DFT results

formula & symmetry & case & method & remark & result \\
\hline
cubic Al7Ni & Fm-3m & - & vdW-DF-C09 & doubtful: the k-mesh, or the interpolation on it, may be too coarse & average DOS within approximately ±0.2 eV of the Fermi level 0.474 states/eV per atom \\
tetragonal NbRuTa2 & P4/mmm & (100) biaxial strain, ε = -2.25% & LDA & - & average DOS within approximately ±0.2 eV of the Fermi level 0.515 states/eV per atom; average Fermi velocity 5.640 10⁵ m/s; E_strain 19.51 meV per atom; avg. in-plane stress (+ = tension) -9.048 GPa \\
Os6AlSi & P4/mmm & on the lattice of Ni6AlSi & r2SCAN & - & average DOS within approximately ±0.2 eV of the Fermi level 1.030 states/eV per atom \\
D022 titanium trialuminide & - & - & rev-vdW-DF2 & - & average DOS within approximately ±0.2 eV of the Fermi level 0.441 states/eV per atom; average Fermi velocity 4.627 10⁵ m/s \\
cubic MoRuV2 & Fm-3m & - & optB86b-vdW & - & average DOS within approximately ±0.2 eV of the Fermi level 0.528 states/eV per atom \\
PtNi3 & R-3m & +4.5% shear strain between [1-100] and [0001] & HSE06 & doubtful: the cell isn't fully relaxed & average DOS within approximately ±0.2 eV of the Fermi level 0.307 states/eV per atom; spin polarization P close to the Fermi level -23.19 %; largest local spin magnetic moment μ_spin 1.142 Bohr magnetons; E_strain 5.315 meV per atom; shear stress 3.503 GPa \\
rhombohedral Ag2AuMg4 & R-3m & - & TASK & - & average DOS within approximately ±0.2 eV of the Fermi level 0.224 states/eV per atom \\
Hf2ZrN & Immm & on the lattice of Hf2TiN & r2SCAN+SOC & - & average DOS within approximately ±0.2 eV of the Fermi level 0.560 states/eV per atom; average Fermi velocity 3.859 10⁵ m/s \\